crystal & symmetry & system & method & remark & result \\
\hline
CGaV2 & P63/mmc & Au at the Ga position, 1 in 8 & r²SCAN & - & near-Fermi-level density of states (DOS, window half-width ≈ 0.4 eV) 0.573 states/eV per atom \\
CaF2 & Fm-3m & Cr at the Ca position, 1 in 8 & HSE & - & substitutional energy 4.48 eV \\
Sc4GeTe4 & C2/m & I substituting for Te (4-fold site), 1 in 24 & HSE & - & substitutional energy 0.03 eV \\
Cu2LiSe4Ta & P-42m & W at the Ta position, 1 in 4 & r²SCAN & - & cell spin magnetic moment 0.998 μB; largest atomic spin magnetic moment 0.628 μB \\
Mg4PdZn2 & - & (0001) film, about 7 Å thick (on the ordered crystal's own axes), with In for the outermost Mg & DFT-LDA & doubtful & near-Fermi-level density of states (DOS, window half-width ≈ 0.2 eV) 0.499 states/eV per atom \\
ordered AgZnAl0.5Ga0.5Te3 & P1 & - & HSE & doubtful & directionally averaged hole effective mass (harmonic mean) 0.610 m₀ \\
NbScSi(001) slab & P4/nmm & 14.6 Å film & TASK & - & work function φ 2.01 eV \\
Al3Pd2Sc3Si(10-10) slab & P-62m & 12.2 Å film & r²SCAN & - & near-Fermi-level density of states (DOS, window half-width ≈ 0.2 eV) 0.472 states/eV per atom \\